Task: estimate the r²SCAN+rVV10 result for the band of the bend of CH bonded to two C, Ir and Pt (mixed with the rock of CH2 bonded to C and Ir; the 4th highest in wavenumber of 4 such; 2 modes per cell) at the reacting site after the step Pt(MeCp)Me3 → C9H15Pt* + H* (Pt(MeCp)Me3 dissociates at a C-H bond of the ring's methyl) on Ir(111) + 1/4 ML O (fcc hollows, 2×2) (1.0 nm² cell) (remark: such values missed their lab check in r2SCAN+rVV10; the product may have lower forms).
Answer: harmonic frequency ω of the band's lowest-frequency mode 771 1/cm and harmonic wavenumber of the highest mode in the band 795 1/cm

Q: What does ωB97X-D3(BJ) give for the reactant complex of the gas-phase abstraction TaCl5 + GeH3 → TaCl4 + GeH3Cl (doublet)?
A: The ΔS with respect to the free reactants at 298 K and 1 bar is -133.0 J/(mol K), the d(Ta–Ge) of the additional bond between the reactants is 2.93 Å, the order of the additional tantalum-germanium bond between the two reacting species from Mayer analysis is 0.45, the net Hirshfeld charge on the first reactant moiety is -0.13 e and the net spin population (α − β) on the first reactant moiety is 0.45.

Task: estimate the PBEsol on HSE06 geometries result for Pd on In's site in bixbyite In2O3 [Ia-3] (charge 0, spin 1/2, on the In site with 6 O at a mean 2.18 Å, about Ci symmetry, nucleus: In with 6 O at 2.14 to 2.24 Å, 3.35 Å from the atom with the most spin, mean of 2 alike, the higher in axial coupling's size of 2 such).
Answer: integrated spin magnetization in the atom's Voronoi volume 0.001 electrons

Task: estimate the ωB97M-V/SMD//B3LYP-D4 result for GeH(GeH₃)₂-GeH₃ as a germanium cluster model, Ge-Ge bond oxidized by CH3CO3H(aq) with HF(aq) (3 further explicit waters, etchant at 1 mol/L, its parts already together, one-step oxidation) (remark: this method missed its lab check; B3LYP-D4 and ωB97M-V disagree, so the saddle may be misplaced; probably too high, as this functional overestimates saddles with a long O-O bond; ωB97M-V's barriers for Ge and SiGe are far above those from measured etch rates).
Answer: overall free-energy barrier ΔG‡ (25 °C, largest climb from the reactants or any earlier minimum) 146.5 kJ mol⁻¹ and log10(k_Eyring/s⁻¹) per bond at 25 °C with 1 mol/L pre-associated etchant -12.9

Q: What does collision theory for hard spheres 5 Å across give for the gas-phase ligand exchange Mo((CH3)3CN)2(N(CH3)2)2 + AlH(CH3)2 → MoH((CH3)3CN)2(N(CH3)2) + Al(N(CH3)2)(CH3)2 (remark: not checked against measurements; no saddle was found, and the real rate may be far lower; the pair may be trapped as a complex)?
A: The log10 rate constant (upper bound, cm3 molecule-1 s-1, 100 °C, high-P limit) is -9.5, the log10 rate constant (upper bound, cm3 molecule-1 s-1, 200 °C, high-P limit) is -9.5, the log10 rate constant (upper bound, cm3 molecule-1 s-1, 300 °C, high-P limit) is -9.4 and the log10 rate constant (upper bound, cm3 molecule-1 s-1, 400 °C, high-P limit) is -9.4.

Task: estimate the harmonic transition-state theory on RPBE//rev-vdW-DF2 result for the reaction Ru(cymene)(chd)* → Ru(cyclo[C(CH(CH₃)₂)CHCHC(CH₂)CHCH])(chd)* + H* on Ru(0001) precovered with 5.7 CO per nm² (1.59 nm² cell, chd: 1,3-cyclohexadiene, cymene: p-cymene) (remark: may be too fast, as any rise to the separated fragments isn't counted; the reactant is unbound in this method, so this means little).
Answer: log10(kf/s⁻¹) at 200 °C 5.8, log10(kf/s⁻¹) at 300 °C 7.1 and log10(kf/s⁻¹) at 400 °C 8.0

Q: What does r²SCAN ΔSCF on HSE06 geometries give for an O atom (bonded to 2 Zr at 1.92 to 1.93 Å with an angle of 151°; 2.9 Å from the defect's centre; 2.9 Å into the amorphous ZrO2 from the interface) at an O vacancy (charge 0; 5.7 Å into the amorphous ZrO2 from the interface) in a stack of bilayer of a-ZrO₂ on top of a-Al₂O₃ (remark: atoms' shifts narrowly missed their lab check; one small model of the interface; includes a wider rearrangement of the stack)?
A: The O 1s binding energy shift with respect to the same atom without the defect is 0.10 eV.

Task: estimate the LAK on r²SCAN geometries result for an O atom (neighbours Ga at 1.86 Å (which has 4 O), Ga at 1.87 Å (4 O), Zn at 1.98 Å (4 O); 2.4 Å from the defect) at an O vacancy (charge +2; the missing O was bonded to 2 Ga and 1 Zn; nearest metals Zn at 1.7 Å, Ga at 2.2 Å, Ga at 2.6 Å, Ga at 3.1 Å and Zn at 3.1 Å) in amorphous gallium zinc oxide with an atomic Ga:Zn ratio of 2:1 (remark: such values missed their lab check; a learned potential made the glass; includes a lasting rearrangement of the glass).
Answer: C_Q(¹⁷O) 5.23 MHz and quadrupole asymmetry parameter η 0.61

Task: estimate the r²SCAN with semicore states result for an O atom (bonded to 2 In and 2 Zn at 2.04 to 2.24 Å) in amorphous indium zinc oxide with an atomic In:Zn ratio of 2:1 (defect-free, quenched sample 7) (remark: such values missed their lab check; a learned potential made the glass).
Answer: C_Q(¹⁷O) 1.81 MHz

Task: estimate the PBE0-D3(BJ)//ωB97X-D3(BJ) result for the removal of one fluorine atom from an isolated WF₅(NiPr₂) molecule to leave WF₄(NiPr₂) (remark: not checked against measurements).
Answer: BDE at 0 K 4.34 eV

Task: estimate the HSE06 result for Ag interstitial near the amorphous HfO₂/amorphous InGaZn₄O₇ interface (3.7 Å into the amorphous InGaZn4O7 from interface 2, bonded to 4 O at charge +5, bonded to 3 O + 3 Zn at charge +1) (remark: one site in one model; the defect moves or rebonds away from this site; its depth differs with its charge).
Answer: integrated spin density in charge state +4 1 μ_B, shortest bond length of the Ag atom, to O, charge state +4 2.116 Å, partial charge of the silver atom from intrinsic atomic orbitals, charge state +4 1.04 e and highest Hirshfeld atomic spin density, on Ag, q = +4 0.44 μ_B

Task: estimate the r²SCAN result for an O atom (bonded to 1 In, 1 Ga and 1 Zn; 3.87 Å from the defect) at interstitial H (charge +1; as a hydroxyl; nearest metals Zn at 2.5 Å, In at 2.5 Å, Ga at 2.7 Å, In at 2.7 Å and In at 2.9 Å) in amorphous phase of In-Ga-Zn-O with 2:1:1 cation stoichiometry (remark: such values missed their lab check; a learned potential made the glass; includes a lasting rearrangement of the glass).
Answer: C_Q(¹⁷O) 4.49 MHz and quadrupole asymmetry parameter η 0.61